Calculated properties

Pca2₁ HfO2 with 6.25% Ag on cation sites, compensated by vacancies on 4.69% of O sites (zero pressure, single Hf30Ag2O61 SQS realization, uniform (no nucleation or domain walls) switching through the tetragonal phase) was studied in r²SCAN+rVV10 (remark: not checked against measurements; the tetragonal structure is no minimum here, so the path may pass by others), where its ferroelectric switching barrier equals 30.5 meV per formula unit, its total energy change on polarization reversal with the dopant configuration frozen equals 14.0 meV per formula unit and its half the switched polarization along c equals 39.8 μC/cm2.
anatase-type TiO2 with 4 substitutional V and 1 vacancy, all on the Ti sublattice, per 16-formula-unit cell (stress-free C2 structure, lowest-energy arrangement identified, parent anatase axes, a ≤ b) was studied in DFT (LDA) (remark: the same calculation in PBEsol on the r2SCAN+rVV10 structure missed its lab check), where its a-axis high-frequency permittivity ε_∞ equals 6.99, its ε^∞_bb equals 6.99 and its ε_∞ along c equals 6.33.
Within hybrid DFT (HSE06), N on O's site next to N on O's site in HfZrO4 (Pc) (polar orthorhombic phase, Hf and Zr in alternate (001) planes, charge -1, spin 1/2, on the O site with 2 Hf and 1 Zr at a mean 2.11 Å and the O site with 2 Hf and 2 Zr at a mean 2.19 Å, about C1 symmetry, nucleus: O with 2 Hf at 2.04 to 2.16 Å and 1 Zr at 2.15 Å, 2.68 Å from the atom with the most spin) (remark: this charge is never the stable one) is found to have a N_p↑ − N_p↓ in the atom's PAW sphere of 0.035 electrons.
the gas-phase dissociative electron attachment e⁻ + HfCp(NH2)2 → HfCp(NH2)⁻ + NH2 was studied in CCSD(T)//ωB97X-D3(BJ) (remark: not checked against measurements), where its thermodynamic threshold (T = 0 K) equals 3.96 eV.
Within LC-ωPBE-D3(BJ)/SMD//B3LYP-D4, the aqueous cleavage of the Si-O bond of Si(CH2OH)(OH)2-OSiH3 (a cluster model of a low-k film or a silane's monolayer) by H3PO4 (3 further explicit waters, etchant at 1 mol/L, associative path) (remark: this method missed its lab check) is found to have a ΔG(separated reactants → reactant complex) at 25 °C of 10.5 kJ mol⁻¹, a ΔG(INT1, adduct) at 25 °C relative to separated reactants of 48.0 kJ mol⁻¹, a free energy of the hydrogen-transfer transition state TS2 with respect to the isolated reactants at 25 °C of 62.7 kJ mol⁻¹, a Gibbs free energy of the second intermediate (adduct) relative to the separated reactants at 25 °C of 59.2 kJ mol⁻¹, a Gibbs energy ΔG of the Si–O bond-breaking transition state TS3 at 25 °C referenced to infinitely separated reactants of 63.6 kJ mol⁻¹ and a ΔG of the product complex vs. separated reactants (25 °C) of 26.4 kJ mol⁻¹.
Within HSE06//r²SCAN+rVV10, the reaction Br(g) → Br(surface) on initially bare GaAs(110), after adsorbing 8.9 Br per nm² (1.35 nm² cell) (remark: r2SCAN+rVV10 missed its lab check on metals; a rebuilt layer, which a real surface needn't reach) is found to have a coverage-averaged reaction energy, 0 → this coverage of -2.44 eV.
A C atom (bonded to H and 2 C; one of 4 alike) of intact adsorbed benzotriazole on HfO2(-111) (monoclinic, hydroxylated, 2.3 terminal OH nm⁻² + 2.3 bridging OH nm⁻²) (at a coverage of 0.76/nm²) was studied in PBEsol ΔSCF on r²SCAN+rVV10 geometries (remark: not checked against measurements), where its core-level C 1s binding-energy shift (relative to C bonded to H and 2 C in gaseous benzotriazole, a mean over 4 such atoms) equals -0.28 eV.
the aqueous cleavage of the Si-O bond of Si(OH)F2-OH by HF2⁻ (3 further explicit waters, etchant at 1 mol/L, associative path) was studied in r²SCAN-D4/SMD//B3LYP-D4 (remark: this method missed its lab check), where its overall free-energy barrier ΔG‡ (25 °C, largest climb from the reactants or any earlier minimum) equals 26.8 kJ mol⁻¹ and its per-bond log10 TST rate (rate in s⁻¹) for 1 M etchant at T = 25 °C equals 8.1.
The aluminum-oxygen pair (Al_{Ga}–O_{i}) in InGaZnO4 (P2/m) (no cation disorder, net spin moment per supercell 0 μB in charge state +2 and 1 μB in charge state +1) was studied in hybrid DFT (HSE06) (remark: one vibration describes it poorly; such barriers missed their lab check, and real ones can be far lower), where its classical hole trapping barrier from configuration-coordinate potential energy curves, defect charge +1 before capture equals 1.18 eV.
a zero-bias MIM junction of FE HfO2(001) (Pca2_1) with Mo(110) on both sides (8 cation planes thick, bcc Mo strained to fit the film, abrupt single-domain model, polarization counted from cubic fluorite, with 1/2 O removed for each outermost cation at its top interface, polarized away from the top interface) was studied in r²SCAN+rVV10 (remark: the same calculation in HSE06 missed its lab check), where its n-type SBH (polarization away from the interface) equals 1.71 eV, its electron Schottky barrier height with polarization pointing toward the interface equals 2.50 eV, its φ_Bp at the interface where P points from the electrode into the film equals 3.29 eV and its hole Schottky barrier height with polarization pointing toward the interface equals 2.50 eV.
The arsenic-lithium pair (As_{N}–Li_{Ga}) in wurtzite GaN (charge +1, spin 1/2, about C1 symmetry, nucleus: Ga with 4 N at 1.90 to 1.97 Å, 3.22 Å from the atom with the most spin) was studied in PBEsol on HSE06 geometries (remark: a lower, rearranged state exists; the isotropic part lacks core polarization), where its A_iso(⁶⁹Ga) equals -20.5 MHz and its axial hyperfine coupling constant b of ⁶⁹Ga (with A∥ = a + 2b) equals -0.56 MHz.
The reaction O-W(NtBu)2(NMe2)* + N2H4 → O-W(NtBu)2(NHNH2)* + HNMe2 (co-reactant's ligand exchange; following O-H* + W(NtBu)2(NMe2)2 → O-W(NtBu)2(NMe2)* + HNMe2; the grafted W is bonded to one O of the surface) on α-cristobalite SiO2(101) with a single-silanol density of 4.9 nm⁻² (in-plane supercell area of 1.63 nm²) was studied in rev-vdW-DF2//r²SCAN+rVV10 (remark: not checked against measurements), where its initial-state adsorption energy ΔE_ads (negative if energetically favourable) equals -0.77 eV, its final-state energy with the by-product desorbed, referenced to the isolated reactants equals 0.14 eV, its reaction energy ΔE at the best site sampled, with reactants and products at infinite separation equals -0.14 eV, its ΔE (separated reactants → adsorbed products, before desorption) equals -0.49 eV and its volatile by-product desorption energy equals 0.62 eV.
gaseous SnCl2(NEtMe) (name: dichloro(ethylmethylamido)tin) was studied in binary-encounter-Bethe (BEB) theory on G0W0 levels//ωB97X-D3(BJ) (remark: not checked against measurements), where its Maxwellian electron-impact ionization rate coefficient at T_e = 2 eV equals 7.6e-16 m³/s, its Maxwellian electron-impact ionization rate coefficient at T_e = 3 eV equals 5.8e-15 m³/s, its Maxwellian electron-impact ionization rate coefficient at T_e = 5 eV equals 3.5e-14 m³/s and its Maxwellian electron-impact ionization rate coefficient at T_e = 10 eV equals 1.7e-13 m³/s.
The reaction Hf(Me2amd)2* + F* + H(Me2amd)(g) → Hf(Me2amd)3* + HF(g) (Me2amd = N,N'-dimethylacetamidinate) at the added Hf atom (originally bonded to 6 F) on HfF4(100) with one added HfF4 unit (1.52 nm² cell) was studied in ωB97M-V//r²SCAN+rVV10 (remark: not checked against measurements; a state may be metastable), where its reaction energy of the ligand's uptake equals 0.24 eV.
Within G0W0@ωB97X-D3(BJ)//ωB97X-D3(BJ), gaseous ZnCl2(py) (name: dichloro(pyridine)zinc) (remark: not checked against measurements) is found to have a BE of occupied level 20 (levels counted from the highest, degeneracies grouped) of 23.5 eV, a BE of occupied level 21 (levels counted from the highest, degeneracies grouped) of 23.7 eV, a BE of occupied level 22 (levels counted from the highest, degeneracies grouped) of 25.4 eV, a BE of occupied level 23 (levels counted from the highest, degeneracies grouped) of 26.4 eV and a BE of occupied level 24 (levels counted from the highest, degeneracies grouped) of 30.5 eV.
Within optB88-vdW//rev-vdW-DF2, the step N2H4* + F* → NH2NH* + HF* on Ir(211) with a preadsorbed F coverage of 12.8 nm⁻² (in-plane cell area 1.09 nm²) (remark: the same calculation in rev-vdW-DF2 missed its lab check on clean surfaces' barriers; the layer rearranges into a higher form than its reference, and a lower one may exist; it binds differently on the clean surface) is found to have a coverage-induced shift of the transition-state energy from its clean-surface value, both relative to the gas phase of 0.22 eV.
Within DFT (r2SCAN), an O atom (bonded to 3 In; to 4 In without the defect; 3.59 Å from the defect) at an O vacancy (charge 0; the missing O was bonded to 1 In and 2 Ga; nearest metals In at 1.7 Å, Ga at 1.8 Å, Ga at 2.8 Å, Ga at 3.1 Å and In at 3.3 Å) in amorphous ternary oxide containing indium and gallium in a mole ratio of 1 to 2 (remark: such values missed their lab check; a learned potential made the glass; includes a lasting rearrangement of the glass) is found to have a ¹⁷O C_Q of 4.51 MHz and a quadrupolar asymmetry of 0.74.
a silicon dangling bond bonded to three N with P substituted for the silicon atom, near the interface of Si3N4 on the polar faces of Al0.25Ga0.75N (depth 5.1 Å in a-Si3N4 from interface 2 with the N face (000-1) of Al0.25Ga0.75N) was studied in hybrid DFT (HSE06) (remark: one site in one model), where its net spin magnetic moment in charge state +1 equals 1 μ_B, its nearest-neighbor distance of the P atom, to N, charge state +1 equals 1.613 Å, its IAO partial charge on P (charge state +1) equals 1.39 e and its largest Hirshfeld-projected spin on any one atom, an P atom, charge state +1 equals 0.50 μ_B.
A C atom (bonded to 3 Si at 1.78 to 1.79 Å; 3.4 Å from the defect's centre; 1.2 Å into the 4H-SiC from the interface) at interstitial C (charge -1; spin moment 1 μB; 1.2 Å into the amorphous SiO2 from the interface) in a stack of SiO2/4H-SiC(1-100) stack was studied in PBEsol ΔSCF on HSE06 geometries (remark: atoms' shifts narrowly missed their lab check; one small model of the interface), where its C 1s initial-state shift with respect to the average binding energy in the interior of the 4H-SiC without the defect equals -2.08 eV and its final-state contribution to the C 1s core-level shift relative to the mean line inside defect-free 4H-SiC equals -0.06 eV.
Within DFT (r2SCAN), an O atom (bonded to 2 In and 2 Ga; 3.07 Å from the defect) at an O vacancy (charge 0; the missing O was bonded to 4 In; nearest metals In at 1.7 Å, In at 1.9 Å, In at 2.3 Å, In at 2.4 Å and Ga at 3.5 Å) in amorphous ternary oxide containing indium and gallium in a mole ratio of 2 to 1 (remark: not checked against measurements; a learned potential made the glass; it may ionize in a larger cell; with the core hole its sign may differ) is found to have an O 1s XPS binding energy shift (initial-state approximation) referenced to the mean of all O sites in the defect-free film of 0.24 eV and an initial-state contribution to the O 1s binding energy shift, referenced to the same atom with no defect present of 0.25 eV.
a single Cr adatom on Fe(100) was studied in RPBE (remark: the same calculation in r2SCAN+rVV10 missed its lab check on barriers; functionals disagree on its spin), where its hopping barrier along the easiest diffusion direction equals 0.325 eV and its energy barrier for the exchange mechanism with a surface atom equals 0.573 eV.
the reaction RuCl* → Ru* + Cl* on Ru/Si-terminated CsCl-type RuSi(110) precovered with 14.4 Si per nm² (in-plane cell area 0.97 nm²) was studied in harmonic transition-state theory on rev-vdW-DF2 (remark: this method missed its lab check on clean surfaces' barriers; the surface itself rearranges), where its common logarithm of the rate constant of the back reaction in s⁻¹ per site, at 300 °C and unit coverages equals 9.5.
HfO2 with the monoclinic P21/c structure and dual cation substitution by Al (12.5%) and Mo (6.25%) (zero pressure, one Hf26Al4Mo2O64 SQS) was studied in r²SCAN+rVV10, where its one third of the trace of the static dielectric tensor at fixed strain equals 20.5, its minimum principal value of the static relative permittivity tensor at fixed strain equals 14.9, its middle principal static relative permittivity at fixed strain equals 19.6 and its ε_max^S (static, largest principal value) equals 27.1.
Within HSE06 on r²SCAN geometries, an O atom (bonded to 1 Ga and 3 Zn; to 1 Ga and 2 Zn without the defect; 3.10 Å from the defect) at interstitial H (charge -1; as H on metal; nearest metals Zn at 1.6 Å, Zn at 1.7 Å, Ga at 2.8 Å, Ga at 3.3 Å and Zn at 3.4 Å) in amorphous Ga-Zn oxide (Ga:Zn = 1:1) (remark: such values missed their lab check; a learned potential made the glass; usually not the lowest form at this charge; includes a lasting rearrangement of the glass; the sign means little, as η is near 1) is found to have a ¹⁷O C_Q of -2.50 MHz.